Computed values

Task: estimate the PBEsol ΔSCF on r²SCAN geometries result for a N-on-O antisite defect complexed with an O-on-N antisite defect (N<sub>O</sub>–O<sub>N</sub>) in sinoite (disilicon dinitride oxide) (charge -2, atom: O with 3 Si at 1.76 to 2.27 Å, part of the defect) (remark: such values missed their lab check).
Answer: O 1s core-level shift relative to the perfect crystal -3.72 eV

Task: estimate the r²SCAN ΔSCF on HSE06 geometries result for an O atom (bonded to 2 Al at 1.72 to 1.74 Å with an angle of 149°; 1.6 Å from the defect's centre; 5.1 Å into the amorphous Al2O3 from the interface) at an O vacancy (charge +2; 4.5 Å into the amorphous Al2O3 from the interface) in a stack of Al2O3 on cation-terminated In0.5Ga0.5As(001) (remark: atoms' shifts narrowly missed their lab check; one small model of the interface; the alloy is an ordered stand-in).
Answer: defect-induced shift in the O 1s binding energy of the same atom 0.69 eV

Task: estimate the LAK ΔSCF on r²SCAN geometries result for an O atom (bonded to 3 Hf at 2.03 to 2.15 Å; 3.9 Å into the monoclinic HfO2(010) from the electrode's outer plane) in a stack of monoclinic HfO2(010) between Mo(110) electrodes with 5.6 more O per nm² (remark: atoms' shifts narrowly missed their lab check; one small model of the interface; the shift's zero is unsure by a few tenths of an eV).
Answer: ΔE<sub>B</sub>(O 1s) relative to the m-HfO<sub>2</sub>(010) average taken 3–5.5 Å from the metal electrode -0.39 eV

Task: estimate the PBEsol ΔSCF on r²SCAN geometries result for an oxygen–zinc divacancy (Va<sub>O</sub>–Va<sub>Zn</sub>) in IGZO in P2/m (Ga and Zn ordered in rows, charge 0, on the O site with 2 Ga at 1.88 to 2.15 Å and 2 Zn at 1.97 Å, atom: O with 2 Ga at 1.83 Å and 1 Zn at 2.14 Å, 2.1 Å from the defect) (remark: such values missed their lab check).
Answer: O 1s core-level shift relative to the same site in the perfect crystal -0.85 eV and O 1s BE shift referenced to the mean over O sites in the pristine host -0.59 eV

Task: estimate the r²SCAN ΔSCF on r²SCAN+rVV10 geometries result for an O atom (bonded to S, and to Ir of the surface; one of 2 alike) of intact adsorbed SO2 on Ir(111) with a quarter monolayer of O adsorbed at fcc hollows in a (2×2) pattern (θ = 0.98 nm⁻²) (remark: not checked against measurements; a bond of the surface opens).
Answer: ΔBE(O 1s) vs. O bonded to S in SO<sub>2</sub>(g) (adsorbate-free surface work function Φ added) -3.74 eV, initial-state part of BE(O 1s) + Φ(adsorbate-free surface) − BE(1s of S-bonded O in SO<sub>2</sub> gas) -0.23 eV and final-state term of ΔBE(O 1s) vs. O bonded to S in gas-phase SO<sub>2</sub>, after adding the work function Φ of the adsorbate-free surface -3.51 eV

Task: estimate the PBEsol ΔSCF on r²SCAN geometries result for an O atom (bonded to 2 Hf at 2.00 Å and 1 Ti at 2.04 Å; 2.9 Å from the defect's centre; 2.0 Å into the amorphous HfO2 from the electrode's outer plane) at O on N's site (in the electrode's outer plane) in a stack of amorphous HfO<sub>2</sub> film with TiN(001) top and bottom electrodes (remark: atoms' shifts narrowly missed their lab check; one small model of the interface; the stack has a lower, rebuilt form).
Answer: defect-induced shift in the O 1s binding energy of the same atom 0.08 eV, initial-state O 1s binding energy shift relative to the same atom in the defect-free structure 0.07 eV and final-state contribution to the O 1s core-level shift relative to the same atom without the defect 0.01 eV

Q: What does HSE06 ΔSCF on r²SCAN geometries give for an O atom (of a hydroxyl; neighbours Ga at 1.85 Å (which has 4 O), In at 2.14 Å (3 O); H at 0.992 Å; 0.99 Å from the defect) at interstitial H (charge -1; as a hydroxyl; nearest metals Ga at 2.3 Å, In at 2.5 Å, In at 2.8 Å, In at 3.1 Å and In at 3.4 Å) in a-InGaO (In:Ga = 1:1) (remark: a learned potential made the glass; metals trap two of the electrons, and in HSE06 such forms are almost never as stable as charge +1; includes a lasting rearrangement of the glass; without the cell's charged background, about 0.2 eV higher per unit of positive charge)?
A: The XPS chemical shift ΔE<sub>b</sub> of the O 1s level relative to its mean in the defect-free film is 0.91 eV.

Task: estimate the r²SCAN ΔSCF on HSE06 geometries result for an O atom (bonded to 1 Ga at 1.83 Å, 1 Zn at 2.04 Å and 1 In at 2.09 Å; 4.9 Å into the amorphous InGaZnO4 from the interface) in a stack of bilayer of a-Al<sub>2</sub>O<sub>3</sub> on top of a-InGaZnO<sub>4</sub> (remark: atoms' shifts narrowly missed their lab check; one small model of the interface).
Answer: O 1s core-electron binding energy shift (ΔCEBE), with the a-InGaZnO<sub>4</sub> interior average set to zero -0.44 eV